First-principles data

According to PBEsol, K2AgIrCl6 (P-3m1) (+1% uniaxial strain along [1-100]) has an average volume per atom of 27.1 A^3/atom.
According to PET-MAD-S 1.6 (machine-learned potential), NaCuHgSiS<sub>4</sub> (I-4, no. 82) has an average volume per atom of 21.5 A^3/atom.
At the HSEsol+SOC level, Ti<sub>2</sub>WNi (Fm-3m, no. 225) (+1.5% strain applied along the [001] axis) shows an average volume per atom of 14.2 A^3/atom.
At the HSE06 level, GeSi<sub>6</sub>C (P3m1, no. 156) (+1% (0001) biaxial strain) shows an average volume per atom of 18.2 A^3/atom.
According to PBEsol, In<sub>6</sub>N<sub>3</sub>PAs<sub>2</sub> (P31m, no. 157) has an average volume per atom of 20.9 A^3/atom.
At the BEEF-vdW level, L11 PtPd shows an average volume per atom of 15.8 A^3/atom.
According to HISS, Co<sub>2</sub>NiIn<sub>3</sub> (P4/mmm, no. 123) (remark: doubtful) has an average volume per atom of 16.4 A^3/atom.
At the r²SCAN level, LuSe<sub>2</sub> (C2/m, no. 12) shows an average volume per atom of 25.2 A^3/atom.
At the PET-OMat-S (machine-learned potential) level, Ti<sub>3</sub>PdAg<sub>2</sub> (P4/mmm, no. 123) shows an average volume per atom of 16.7 A^3/atom.
At the PBEsol level, hexagonal lithium zinc antimonide (P6<sub>3</sub>mc, no. 186) shows an average volume per atom of 19.7 A^3/atom.
At the SOGGA11 level, ordered In<sub>0.75</sub>Ga<sub>0.25</sub>As<sub>0.75</sub>Sb<sub>0.25</sub> (Pm, no. 6) (+1.5% strain applied along the [001] axis) shows an average volume per atom of 29.1 A^3/atom.
According to r²SCAN, Sn<sub>2</sub>AsI (R-3m, no. 166) has an average volume per atom of 31.0 A^3/atom.
At the MACE-MPA-0 (machine-learned potential) level, LiAgTa<sub>2</sub>O<sub>6</sub> (R3, no. 146) shows an average volume per atom of 11.9 A^3/atom.
At the r²SCAN level, Cs<sub>2</sub>MoOBr<sub>5</sub> (I4mm, no. 107) (+1.5% (001) biaxial strain) shows an average volume per atom of 35.3 A^3/atom.
According to PBEsol, Fr3OI (P63/mmc) has an average volume per atom of 41.2 A^3/atom.
According to SG4, Y3ZnIn2 (P4/mmm) has an average volume per atom of 24.3 A^3/atom.